HSE06 run on C24H16N2 (P-1, triclinic) finished: calculated smallest direct gap = 2.24 eV, calculated electronic band gap E_g with SOC included = 2.24 eV
r2SCAN run on intermetallic Ti5VPt2 (P-4m2, tetragonal) finished: V/N = 16 A^3/atom
r2SCAN+rVV10 run on strontium palladium arsenide (Sr3PdAs4) (Immm, orthorhombic) finished: V/N = 27 A^3/atom
r2SCAN run on TaNiRuRh (Pmmm) finished: magnitude of C_Q(Ni) = 1.39 MHz, highest nuclear quadrupole resonance frequency of nickel = 0.727 MHz, V_zz at the Ru nucleus = -4.76 ×10²¹ V/m², electric field gradient asymmetry η at the ruthenium nucleus = 0.96, magnitude of C_Q(Ru) = 52.9 MHz, highest nuclear quadrupole resonance frequency of ruthenium = 14.1 MHz
r2SCAN+rVV10 run on Sr3Ag6Sb5 (Pmmn) finished: silver 4d occupation number per atom = 9.8, DOS-weighted average of E − E_F over occupied Ag 4d states = -4.99 eV, antimony 5s occupation number per atom = 1.8, DOS-weighted average of E − E_F over occupied Sb 5s states = -9.39 eV, antimony 5p occupation number per atom = 4.2, DOS-weighted average of E − E_F over occupied Sb 5p states = -2.56 eV
r2SCAN run on CMo2PuSi2 (P4/mmm, tetragonal) finished: DOS-weighted average of E − E_F over occupied Si 3p states = -3.65 eV, carbon 2p occupation number per atom = 3.0, DOS-weighted average of E − E_F over occupied C 2p states = -4.42 eV
r2SCAN run on titanium tin oxide (Ti3SnO) (Cmcm, orthorhombic) finished: Ti 3d projected DOS at the Fermi level (states/eV per Ti atom) = 1.02, Sn 5s projected DOS at the Fermi level (states/eV per Sn atom) = 0.021, Sn 5p projected DOS at the Fermi level (states/eV per Sn atom) = 0.14, O 2p projected DOS at the Fermi level (states/eV per O atom) = 0.061
r2SCAN run on chromium manganese arsenide (CrMnAs2) (P-3m1, trigonal) finished: chromium 3d occupation number per atom = 4.9, DOS-weighted average of E − E_F over occupied Cr 3d states = -2.29 eV, manganese 3d occupation number per atom = 5.5, DOS-weighted average of E − E_F over occupied Mn 3d states = -3.54 eV, arsenic 4s occupation number per atom = 1.7, DOS-weighted average of E − E_F over occupied As 4s states = -11.41 eV
r2SCAN run on intermetallic TiMnRhIr (F-43m, cubic) finished: Fermi-level density of states = 0.21 per eV per atom
r2SCAN+rVV10 run on thallium silver barium iodide (TlAgBaI4) (P21/m, monoclinic) finished: formation energy from the elements = -1.1 eV atom⁻¹
r2SCAN run on lithium cerium samarium sulfide (Li4CeSm3S8) (R-3m, rhombohedral) finished: energy above hull (E_hull) = 11 meV/atom, crystal density = 4.18 g/cm³, net magnetic moment excluding Sm 4f moments = 1 μB per formula unit
r2SCAN run on Ba4SrAu4 (C2/m) finished: calculated electronic band gap E_g with SOC included = 0.00 eV